Sc3AuIn2 [P4/mmm], (101) surface, 12.7 Å film by PET-MAD-S 1.6 (machine-learned potential) -> surface energy 1.38 J/m2
VMn5Ga4 [P4/mmm], (110) surface, 8.0 Å film by WC (remark: doubtful: it includes the strain energy of another functional's geometry) -> surface energy 1.78 J/m2
BaRu2BP(100) surface [I4mm], 8.0 Å thick film by DFT-PBEsol -> surface energy 1.82 J/m2
Nb4N5 [I4/m], (100) surface, 13.7 Å film by PET-OMAD-S (machine-learned potential) -> surface energy 1.89 J/m2
Mg-Au-Ag compound Mg2Au3Ag4 [C2/m], (001)-oriented surface, 8.1 Å thick film by DFT-HSE06 (remark: doubtful: it includes the strain energy of another functional's geometry) -> surface energy 1.07 J/m2
Ti-Co-Al compound Ti2CoAl [R3m], (11-20)-oriented surface, 7.1 Å thick film by EAM (force field) -> surface energy 1.44 J/m2
Sc4ZnC2Bi(11-20) surface [P-6m2], 5.0 Å thick film by DFT-HSE06 (remark: doubtful: it includes the strain energy of another functional's geometry) -> surface energy 1.47 J/m2
Nb-W-Mo compound Nb2WMo8 [C2/m], (110)-oriented surface, 9.3 Å thick film by DFT-r2SCAN -> surface energy 3.44 J/m2
Li2HgHF6(100) surface [C2/m], 8.4 Å thick film by HSE03+SOC (remark: doubtful: it includes the strain energy of another functional's geometry) -> surface energy 0.14 J/m2
Ti-Nb-Ru compound Ti4NbRu5 [P4/mmm], (110)-oriented surface, 4.3 Å thick film by r2SCAN+SOC (remark: doubtful: it includes the strain energy of another functional's geometry) -> surface energy 2.48 J/m2
FeCo3Ge (iron cobalt germanide) [Cmcm], (110)-oriented surface, 7.6 Å thick film by DFT-PBEsol -> surface energy 2.33 J/m2
Ta-Ni compound Ta2Ni3 [P4/nmm], (110)-oriented surface, 6.6 Å thick film by optPBE-vdW (remark: doubtful: it includes the strain energy of another functional's geometry) -> surface energy 2.29 J/m2